Calculated properties

crystal  space group  system  method  remark  result  lab value
CaCu2P2  I4/mmm  neutral Cu vacancy, 25-atom cell, from the pure elements  HSE06  doubtful: it includes the strain energy of another functional's geometry  defect formation energy -0.10 eV  -
Au3Cu2  C2/m  (001) surface, 13.4 Å film  vdW-DF-cx  doubtful: it includes the strain energy of another functional's geometry  surface energy 1.49 J/m²  Cu0.4Au0.6 (alloy): mean surface energy = 0.91 J/m² (1123 K)
Y6Rh5Ga  Immm  (001) surface, 14.5 Å film  HSE06  -  calculated band gap 0.00 eV  -
InGa3Al3Sb7  Imm2  point defect Al_Ga× (site 3 of 3), 28-atom cell, μ_i = μ_i(pure element)  PBEsol  -  defect formation energy -0.01 eV  -
Y2GaSi2  P4/mbm  point defect Si_Ga×, 30 atoms per supercell  HSE06  -  density of states within about 0.4 eV of the Fermi level 0.305 states/eV per atom  -
NaAg2AsO4  I-42m  (100) surface, 9.9 Å thick film  HISS  -  ionization potential 7.19 eV  -
WRu2Ni  P4/mmm  point defect N_i×, 32-atom cell, μ_i = μ_i(pure element)  r2SCAN+rVV10  -  defect formation energy 0.79 eV  -
In5As3Sb2  C2/m  point defect Va_Sb×, 30 atoms per supercell  r2SCAN+D4  -  density of states within about 0.4 eV of the Fermi level 0.401 states/eV per atom  -